Simulation summary

Within DFT (PBEsol), monoclinic Sc₂GeTe₄ (C2/m) (temperature: 300) is found to have a lattice thermal conductivity along the most conductive direction at 300 K from the Boltzmann transport equation with PBEsol of 2.08 W m⁻¹ K⁻¹, an orientation-averaged κph at 300 K with all elements monoisotopic, from PBEsol Boltzmann transport of 1.64 W m⁻¹ K⁻¹, a relative contribution of four-phonon processes to the scattering of heat-carrying modes at 300 K, from the Boltzmann transport equation with the PBEsol functional of 9.0 %, a MFP above which phonons contribute half of κL at 300 K from the Boltzmann transport equation with PBEsol of 12.5 nm, an a-axis lattice thermal conductivity at 300 K (BTE, PBEsol) of 1.43 W m⁻¹ K⁻¹ and a BTE-calculated LTC parallel to the b axis at 300 K using the PBEsol functional of 2.08 W m⁻¹ K⁻¹.

Within DFT (PBEsol), tetragonal BiLaSe (P4/nmm) (temperature: 300, grain: 20) (remark: without scattering by electrons; metallic, and in good metals electrons carry most of the heat; the lattice part leaves out scattering by electrons, so may be too high) is found to have a lattice thermal conductivity along the most conductive direction at 300 K from the Boltzmann transport equation with PBEsol of 6.21 W m⁻¹ K⁻¹, an orientation-averaged κph at 300 K with all elements monoisotopic, from PBEsol Boltzmann transport of 4.77 W m⁻¹ K⁻¹, an a-axis lattice thermal conductivity at 300 K (BTE, PBEsol) of 6.21 W m⁻¹ K⁻¹, a BTE-calculated LTC parallel to the b axis at 300 K using the PBEsol functional of 6.21 W m⁻¹ K⁻¹ and a κ_lat,c (300 K, BTE, PBEsol) of 1.81 W m⁻¹ K⁻¹.